Within r²SCAN, Mg2RhGe in R3m is found to have a D(E_F) of 0.26 per eV per atom.
Within HSE06, Sr2GdUO6 in Fm-3m is found to have a max abs(m) in Gd atomic spheres of 6.83 μ_B and a max abs(m) in U atomic spheres of 0.86 μ_B.
Within r²SCAN, Ca2Au6Al3 in R-3c is found to have a mean Bader charge on calcium atoms of 1.49 e, a mean Bader charge on gold atoms of -1.37 e and a mean Bader charge on aluminum atoms of 1.74 e.
Ba2ZnIn3Ga4 in P-4m2 was studied in r²SCAN, where its Re ε_r at 633 nm wavelength equals -1.1 and its imaginary part of the dielectric constant at a wavelength of 633 nm equals 26.
Ca2CdSnCl8 in P2/m was studied in r2SCAN+rVV10, where its nearest-neighbour bond length d(Cd–Cl) equals 2.62 angstrom, its nearest-neighbour bond length d(Ca–Cl) equals 2.73 angstrom and its nearest-neighbour bond length d(Sn–Cl) equals 2.81 angstrom.
ScZrCu in I4mm was studied in r²SCAN, where its Re ε_r at 633 nm wavelength equals -1.0 and its imaginary part of the dielectric constant at a wavelength of 633 nm equals 23.
SnSbF6 in Fm-3m was studied in r²SCAN, where its ratio of absorption cross-section to particle volume for a small sphere suspended in water at wavelengths of 400 to 700 nm equals 4.9 μm²/μm³ and its ratio of absorption cross-section to particle volume for a small sphere suspended in water at wavelengths of 700 to 1350 nm equals 33 μm²/μm³.
Within r²SCAN, KLu(SeO4)2 in R-3 is found to have a r2SCAN gap without SOC of 4.69 eV.